Calculated properties

unsupported 8-cation-layer ZrO₂ (011) slab cleaved from the monoclinic P21/c phase, pristine surface by r²SCAN+rVV10 (remark: not checked against measurements) -> surface stress along the cell's 5.13 Å edge (positive if tensile) -1.36 N/m, surface stress perpendicular to the cell's 5.13 Å edge (positive if tensile) 2.05 N/m, magnitude of the shear surface stress along the cell's 5.13 Å edge 0.26 N/m